DFT results

PBEsol gives HfScN2 (P4/mmm, #123) an e-ph resistivity at 300 K (I ∥ ab) of 9.180 μΩ cm, a c-axis electron-phonon resistivity at 300 K of 8.865 μΩ cm, a λ_e-ph of 0.381 and a conduction-electron mean free path at 300 K of 11.96 nm.

MACE-MPA-0 (machine-learned potential) predicts that PdRb2S2 (Immm, #71) has a mean atomic volume of 27.1 Å3/atom.

PBEsol predicts that Al4PNSb2 (P-4m2, #115) has a mean atomic volume of 20.7 Å3/atom.

HSE06 predicts that AlIn2Hf (I-4m2, #119) has an E_f of -0.19 eV atom⁻¹.

HSE06 predicts that ordered SrTe0.6S0.2Se0.2 (Cm, #8) has a length of lattice vector a of 15.26 angstrom, a lattice parameter b of 4.561 angstrom, a c of 11.24 angstrom, a crystallographic density D_x of 4.546 g/cm³, a nearest-neighbor distance averaged over all atoms of 3.174 angstrom and a conventional-cell β of 119.5 °.

LDA gives Ru3Zn (P4/mmm) (on the lattice of Co3Zn) a D(E) averaged from about 0.2 eV below to about 0.2 eV above E_F of 0.861 states/eV per atom and an avg. Fermi velocity v_F of 4.858 10⁵ m/s.

GW (G0W0@r2SCAN) gives Rb3NbSeTe3 (R3m) (+2.4% biaxial strain in the (0001) plane, other dimensions held) a calculated minimum direct energy gap of 2.746 eV.

WC predicts that In2ZnSiN4 (I-42m, #121) (on the lattice of ZnIn2GeN4) has a calculated minimum direct energy gap of 0.911 eV.

vdW-DF3-opt1 predicts that GaInAg2GeO6 (C2, #5) has a m_e* of 0.39 m0.

PBEsol predicts that Ta2ScLaO8 (C2, #5) (on the lattice of LaLuTa2O8) has a lowest zone-center optical phonon frequency (negative if imaginary) of 64.50 cm^-1.

PET-OMat-S (machine-learned potential) predicts that Hf2MoSb (P4/mmm) has an elastic constant C44 of 38.16 GPa, a Poisson's ratio (Voigt–Reuss–Hill average) of 0.339, a polycrystalline longitudinal sound velocity of 4.076 km s⁻¹, an aggregate shear-wave velocity V_S of 2.011 km s⁻¹ and a θ_D^el of 247.5 K.

RS-DDH+SOC gives CaKI2Br (P1, #1) a calculated electronic band gap of 6.19 eV.